Calculated properties

HCOOH adsorbate on non-crystalline SiO2 with an areal density of 4.1 Si-CH3 groups per nm², molecular adsorption, coverage 0.69 nm⁻² by r2SCAN+rVV10 (remark: one small patch, and a learned potential made the glass; at best metastable, as a reacted form is lower in r2SCAN+rVV10) -> surface deformation energy 0.03 eV, distortion energy of the adsorbate, E_dist,ads 0.02 eV, interaction energy between the distorted adsorbate and distorted surface -0.60 eV, nonlocal correlation contribution to the adsorption energy (dispersion) -0.27 eV, change in zero-point energy upon adsorption 0.04 eV, harmonic wavenumber of the highest-frequency adsorbate mode 3554 cm-1
CoCp(CO)2 adsorbed on bare Cu(111), coverage 1.14 per nm², intact by r2SCAN+rVV10 -> surface deformation energy 0.10 eV, distortion energy of the adsorbate, E_dist,ads 1.49 eV, interaction energy between the distorted adsorbate and distorted surface -2.90 eV, nonlocal correlation contribution to the adsorption energy (dispersion) -0.72 eV
GeH4 adsorbed on Mo(110), with half a layer of O in threefold hollows (2×1), coverage 0.89 per nm², intact by r2SCAN+rVV10 (remark: at best metastable, as a reacted form is lower in r2SCAN+rVV10) -> surface deformation energy 0.08 eV, distortion energy of the adsorbate, E_dist,ads 0.13 eV, interaction energy between the distorted adsorbate and distorted surface -0.69 eV, nonlocal correlation contribution to the adsorption energy (dispersion) -0.25 eV, change in zero-point energy upon adsorption 0.02 eV, harmonic wavenumber of the highest-frequency adsorbate mode 2207 cm-1
SiH4 adsorbed on germanium (100)-(2×1) terminated with one Cl per dimer atom, molecular adsorption, coverage 0.78 nm⁻² by r2SCAN+rVV10 -> surface deformation energy 0.00 eV, distortion energy of the adsorbate, E_dist,ads 0.00 eV, interaction energy between the distorted adsorbate and distorted surface -0.13 eV, nonlocal correlation contribution to the adsorption energy (dispersion) -0.09 eV, change in zero-point energy upon adsorption 0.02 eV, harmonic wavenumber of the highest-frequency adsorbate mode 2246 cm-1
SiMe3Cl adsorbed on Si0.5Ge0.5(100)-(2×1), with one Cl on each dimer atom, molecular adsorption, coverage 0.82 nm⁻² by r2SCAN+rVV10 (remark: one random arrangement of the alloy) -> surface deformation energy 0.00 eV, distortion energy of the adsorbate, E_dist,ads 0.00 eV, interaction energy between the distorted adsorbate and distorted surface -0.31 eV, nonlocal correlation contribution to the adsorption energy (dispersion) -0.22 eV
CO(ads) on surface-fluorinated monoclinic-phase HfO2(-111) with 18.3 F per 100 Å², molecular adsorption, coverage 0.76 nm⁻² by r2SCAN+rVV10 (remark: the surface is metastable, as it has a lower form) -> surface deformation energy 0.21 eV, distortion energy of the adsorbate, E_dist,ads 0.00 eV, interaction energy between the distorted adsorbate and distorted surface -0.61 eV, nonlocal correlation contribution to the adsorption energy (dispersion) -0.16 eV, change in zero-point energy upon adsorption 0.06 eV, harmonic wavenumber of the highest-frequency adsorbate mode 2254 cm-1
OH adsorbed on hydroxylated bixbyite In2O3(111), with 3.4 bridging OH per nm², molecular adsorption, coverage 0.56 nm⁻² by r2SCAN+rVV10 (remark: a bond of the surface opens) -> surface deformation energy 3.02 eV, distortion energy of the adsorbate, E_dist,ads 0.00 eV, interaction energy between the distorted adsorbate and distorted surface -4.29 eV, nonlocal correlation contribution to the adsorption energy (dispersion) -0.12 eV, change in zero-point energy upon adsorption 0.14 eV, harmonic wavenumber of the highest-frequency adsorbate mode 3725 cm-1
clean c-TaN(100) substrate, distorted, after HCHO adsorption, molecular adsorption, coverage 0.65 nm⁻² by r2SCAN+rVV10 (remark: the thin slab distorts; the surface is metastable, as it has a lower form) -> surface deformation energy 0.88 eV, distortion energy of the adsorbate, E_dist,ads 2.77 eV, interaction energy between the distorted adsorbate and distorted surface -6.40 eV, nonlocal correlation contribution to the adsorption energy (dispersion) -0.20 eV, change in zero-point energy upon adsorption 0.08 eV, harmonic wavenumber of the highest-frequency adsorbate mode 2999 cm-1
CF4 adsorbed on Si(100)-(2×1) with one NH2 and one H per dimer, all NH2 on the same side of the row, molecular adsorption, coverage 0.85 nm⁻² by r2SCAN+rVV10 -> surface deformation energy 0.00 eV, distortion energy of the adsorbate, E_dist,ads 0.00 eV, interaction energy between the distorted adsorbate and distorted surface -0.18 eV, nonlocal correlation contribution to the adsorption energy (dispersion) -0.12 eV, change in zero-point energy upon adsorption 0.01 eV, harmonic wavenumber of the highest-frequency adsorbate mode 1239 cm-1
SiMe3(OH) adsorbed on a free monolayer of MoS2, molecular adsorption, coverage 0.72 nm⁻² by r2SCAN+rVV10 -> surface deformation energy 0.00 eV, distortion energy of the adsorbate, E_dist,ads 0.00 eV, interaction energy between the distorted adsorbate and distorted surface -0.37 eV, nonlocal correlation contribution to the adsorption energy (dispersion) -0.28 eV
CO adsorbed on amorphous Si3N4 with 4.3 NH2 and 4.3 NH per nm², molecular adsorption, coverage 0.86 nm⁻² by r2SCAN+rVV10 (remark: one small patch, and a learned potential made the glass; the surface is metastable, as it has a lower form; at best metastable, as a reacted form is lower in r2SCAN+rVV10) -> surface deformation energy 0.01 eV, distortion energy of the adsorbate, E_dist,ads 0.00 eV, interaction energy between the distorted adsorbate and distorted surface -0.26 eV, nonlocal correlation contribution to the adsorption energy (dispersion) -0.13 eV, change in zero-point energy upon adsorption 0.03 eV, harmonic wavenumber of the highest-frequency adsorbate mode 2166 cm-1
WF6/Co(0001), clean surface, molecular adsorption, coverage 1.19 nm⁻² by r2SCAN+rVV10 (remark: partly dissociated, with a bond stretched by over 18%) -> surface deformation energy 0.42 eV, distortion energy of the adsorbate, E_dist,ads 5.07 eV, interaction energy between the distorted adsorbate and distorted surface -6.32 eV, nonlocal correlation contribution to the adsorption energy (dispersion) -0.61 eV
HF adsorption on the bare tetragonal-phase SrTiO3(001) slab, TiO2 termination, molecular adsorption, coverage 0.83 nm⁻² by r2SCAN+rVV10 (remark: the real surface's reconstruction is left out; at best metastable, as a reacted form is lower in r2SCAN+rVV10) -> surface deformation energy 0.08 eV, distortion energy of the adsorbate, E_dist,ads 0.05 eV, interaction energy between the distorted adsorbate and distorted surface -0.68 eV, nonlocal correlation contribution to the adsorption energy (dispersion) -0.08 eV, change in zero-point energy upon adsorption 0.07 eV, harmonic wavenumber of the highest-frequency adsorbate mode 3213 cm-1
CF2 on fluorinated rutile SnO2(110) (4.7 terminal F and 4.7 bridging F per nm²), molecular adsorption, coverage 0.78 nm⁻² by r2SCAN+rVV10 (remark: at best metastable, as a reacted form is lower in r2SCAN+rVV10; a bond of the surface opens) -> surface deformation energy 1.97 eV, distortion energy of the adsorbate, E_dist,ads 0.08 eV, interaction energy between the distorted adsorbate and distorted surface -2.90 eV, nonlocal correlation contribution to the adsorption energy (dispersion) -0.22 eV, change in zero-point energy upon adsorption 0.12 eV, harmonic wavenumber of the highest-frequency adsorbate mode 1261 cm-1
H2O adsorbed on bare IrO2(110), coverage 0.83 per nm², intact by r2SCAN+rVV10 (remark: the thin slab distorts) -> surface deformation energy 0.12 eV, distortion energy of the adsorbate, E_dist,ads 0.18 eV, interaction energy between the distorted adsorbate and distorted surface -2.23 eV, nonlocal correlation contribution to the adsorption energy (dispersion) -0.17 eV, change in zero-point energy upon adsorption 0.09 eV, harmonic wavenumber of the highest-frequency adsorbate mode 3777 cm-1
BuSH adsorbed on bare RuO2(110), coverage 0.85 per nm², intact by r2SCAN+rVV10 (remark: the slab's magnetism is unchecked; the slab's magnetism is probably much exaggerated; at best metastable, as a reacted form is lower in r2SCAN+rVV10) -> surface deformation energy 0.17 eV, distortion energy of the adsorbate, E_dist,ads 0.18 eV, interaction energy between the distorted adsorbate and distorted surface -2.62 eV, nonlocal correlation contribution to the adsorption energy (dispersion) -0.64 eV